Simulation summary

With MS2, we obtain for HgTlInPbBr₄ (Cm) (remark: doubtful: it includes the strain energy of another functional's geometry) an energy of mixing from HgTl2PbBr4 and HgIn2PbBr4 in the C2/m structure of -0.240 meV/atom.